{"compound": "MoNb₃S₄Se₄", "space_group": "Pm", "system": "neutral point defect Vac(Se) (site 1 of 4), cell size N_atoms = 24", "method": "DFT (LDA)", "remark": "doubtful", "D(E) averaged from about 0.4 eV below to about 0.4 eV above EF [states/eV per atom]": 0.560}
{"compound": "GaGe₂SbTe₅", "space_group": "P3m1", "method": "DFT-PBE", "D(E) averaged from about 0.4 eV below to about 0.4 eV above EF [states/eV per atom]": 0.328}
{"compound": "GeSi3O8", "space_group": "C2", "system": "B substituting for Si (site 2 of 2), 1 in 6", "method": "HSE06@PBE", "calculated largest gap near EF [eV]": 5.437, "calculated electronic gap between occupied and empty levels [eV]": 1.147, "cell spin magnetic moment [Bohr magnetons]": 1, "maximum local spin moment [Bohr magnetons]": 0.178}
{"compound": "Co3Al4", "space_group": "C2/m", "system": "(001) surface, 4.5 Å film", "method": "DFT-PBEsol", "mean nearest-neighbour distance [Å]": 2.356, "film thickness (nucleus to nucleus) [Å]": 2.941, "shortest interatomic distance [Å]": 2.351}
{"compound": "rock-salt HfC", "space_group": "Fm-3m", "system": "(001) surface, 11.6 Å film", "method": "DFT-PBEsol", "remark": "doubtful: it includes the strain energy of another functional's geometry", "surface energy [J/m2]": 1.99, "observed": "HfC (phase not stated): mean surface energy 2.13 J/m² (1723 K, multiphase equilibrium)"}
{"compound": "AgPd₂Ti(100)", "space_group": "Pmmn", "system": "9.2-Å-thick slab", "method": "DFT-PBE", "mean nearest-neighbour distance [Å]": 2.637, "film thickness (nucleus to nucleus) [Å]": 7.335, "shortest interatomic distance [Å]": 2.543}
{"compound": "CrB-type calcium monosilicide(001)", "system": "9.7-Å-thick slab", "method": "DFT-PBE", "surface energy [J/m2]": 0.83}
{"compound": "WMoN2", "space_group": "P3m1", "system": "O substituting for N (site 4 of 4), 1 in 16", "method": "r2SCAN+rVV10", "D(E) averaged from about 0.4 eV below to about 0.4 eV above EF [states/eV per atom]": 0.391}
{"compound": "ferroelectric LiNbO3", "space_group": "R3c", "system": "(11-20) surface, 10.3 Å film", "method": "DFT-PBE", "ionization energy [eV]": 7.04}
{"compound": "ordered KBa₁.₅Sr₁.₅(112̄0)", "space_group": "R3m", "system": "3.5-Å-thick slab", "method": "DFT-PBE", "mean nearest-neighbour distance [Å]": 4.264, "film thickness (nucleus to nucleus) [Å]": 0.000, "shortest interatomic distance [Å]": 4.182}
{"compound": "rock-salt BaO", "space_group": "Fm-3m", "system": "(110) surface, 9.9 Å film", "method": "HSE06@PBE", "calculated lowest direct band-gap energy E_dir [eV]": 2.741, "observed": "bulk BaO (NaCl type, Fm-3m): smallest direct gap 3.98 eV (single crystal, 2 K, direct gap at X point)"}
{"compound": "GeSn3O8", "space_group": "P2/m", "method": "DFT-PBEsol", "G_Hill [GPa]": 94.98, "Young's modulus (Voigt–Reuss–Hill average) [GPa]": 246.0}
{"compound": "AgAlCo", "space_group": "I4mm", "system": "neutral point defect Vac(Ag), 27-atom host supercell, chemical potentials taken from the elemental phases", "method": "DFT-PBEsol", "energy of formation [eV]": 1.32}
{"compound": "Pt2GeSi", "space_group": "Pm", "system": "neutral Si interstitial, 32-atom cell, from the pure elements", "method": "optB88-vdW", "remark": "doubtful: it includes the strain energy of another functional's geometry", "energy of formation [eV]": 4.12}
{"compound": "Se₅Ta₂", "space_group": "Pmmn", "method": "PET-OMat-S (machine-learned potential)", "remark": "doubtful: it includes the strain energy of another functional's geometry", "formation energy [eV/atom]": -0.46}
{"compound": "fcc platinum(001)", "system": "21.8-Å-thick slab", "method": "DFT-PBE", "surface energy [J/m2]": 1.86, "observed": "Pt (Fm-3m): mean surface energy 2.28 J/m² (at the melting point)"}
{"compound": "Ga2Al3", "space_group": "Immm", "system": "(010) surface, 10.3 Å film", "method": "DFT-PBEsol", "work function [eV]": 4.26}
{"compound": "HfIrSi₂(100)", "space_group": "Pmn2₁", "system": "4.0-Å-thick slab", "method": "DFT-PBE", "work function [eV]": 4.48}
{"compound": "TiWAl4", "space_group": "Amm2", "system": "(010) surface, 5.7 Å film", "method": "DFT-PBEsol", "surface energy [J/m2]": 1.95}
{"compound": "CHfNTi(112̄0)", "space_group": "R3m", "system": "9.5-Å-thick slab", "method": "DFT-PBEsol", "remark": "doubtful: it includes the strain energy of another functional's geometry", "surface energy [J/m2]": 3.50}
{"compound": "MgGeTi2O6", "space_group": "R3", "method": "PBE0", "calculated bandgap [eV]": 3.29}
{"compound": "zinc silicon nitride(112̄0)", "space_group": "R3m", "system": "6.2-Å-thick slab", "method": "DFT-PBE", "ionization energy [eV]": 5.64}
{"compound": "ordered Ga₀.₅Al₀.₅P(112̄0)", "space_group": "P3m1", "system": "3.9-Å-thick slab", "method": "PBE0@PBE", "electron affinity χ [eV]": 3.15}
{"compound": "CoIr₃", "space_group": "Imm2", "method": "DFT-PBE", "average distance d_avg from Ir to the 12 nearest atoms [Å]": 2.696}